surface-fluorinated rutile-type SnO2(110) with initial F densities of 4.7 nm⁻² (terminal) and 4.7 nm⁻² (bridging), after HF adsorption to 1.6 nm⁻², 1.29 nm² surface cell by r²SCAN+rVV10 (remark: sensitive to the slab's thickness) -> valence band edge of the top half of the slab, referenced to the vacuum level -9.95 eV, lowest unoccupied eigenvalue of the upper half of the slab, aligned to the vacuum level -7.77 eV
Si(111) surface with each topmost Si atom bonded to one H atom, etch step (*Si)GeHCl2 + H2O(g) → *SiH + GeHCl2(OH)(g) (H2O breaking the last Ge-Si back bond), 1.15 nm² surface cell by r²SCAN+rVV10 (remark: not checked against measurements) -> pre-reaction adsorption energy (negative = favorable) -0.27 eV, energy of the separated products relative to the separated reactants 0.27 eV, reaction energy from separated reactants to adsorbed products 0.03 eV, E_des of the gaseous product 0.24 eV
bare GaAs (001) face with the α variant of the centered 4×4 reconstruction, neutral C atom on As's site, 1.28 nm² surface cell by RPBE//r²SCAN+rVV10 (remark: r2SCAN+rVV10 missed its lab check; may include the trapping of the dopant's carrier) -> segregation energy from the eighth atomic layer to the sixth atomic layer (negative if favourable) -0.01 eV
H transfer from adsorbed N2H4 to adsorbed acac, giving Hacac* + NH2NH*, on Cu(111), Hacac: acetylacetone (enol), acac: acetylacetonate by optB88-vdW//rev-vdW-DF2 (remark: not checked against measurements) -> surface reaction energy ΔE, each adsorbate in its own cell 0.02 eV
amorphous In-Ga-Zn-O (In:Ga:Zn = 1:1:4), mean spectrum of 32 random O atoms, 1 eV-broadened spectrum of the pristine material, energy-calibrated to the exp. ZnO peak by LAK with a full core hole on r²SCAN geometries (remark: not checked against measurements; a learned potential made the glass) -> height of the only peak in the O K-edge absorption cross-section 0.93 Mb
free-standing (100) slab of polar orthorhombic (Pca21) HfO2 with 6 cation layers, polar axis along c, under +3% biaxial strain, clean surfaces by HSE06 on r²SCAN+rVV10 geometries (remark: this method missed its lab check; it may have no barrier to the lower form; only metastable; the k-mesh can miss a band edge) -> ionisation energy I from bulk Ev (mean of top and bottom faces) 8.47 eV
Al4CoLa (space group Pmma, no. 51), r2SCAN-relaxed structure, b < c < a by DFT-HSE06 -> ballistic-limit conductance per cross-sectional area, current crossing the (001) plane 0.102 ×10¹⁵ S/m², ballistic-limit conductance per cross-sectional area, current crossing the (100) plane 0.0934 ×10¹⁵ S/m², ballistic-limit conductance per cross-sectional area, current crossing the (010) plane 0.0751 ×10¹⁵ S/m², ballistic-limit conductance per cross-sectional area, current crossing the (110) plane 0.0838 ×10¹⁵ S/m², ballistic-limit conductance per cross-sectional area, current crossing the (101) plane 0.104 ×10¹⁵ S/m², ballistic-limit conductance per cross-sectional area, current crossing the (011) plane 0.0884 ×10¹⁵ S/m²
aqueous equilibrium C4H15N3²⁺ ⇌ C4H14N3⁺ + H⁺, ligand, in any protonation state: diethylenetriamine by ωB97M-V/SMD//B3LYP-D4 with 12 explicit outer waters plus a DLPNO-CCSD(T) correction found without them (remark: the method's mean absolute error on like measurements is 1.0 log units) -> ionisation constant pKa at 25 °C 8.9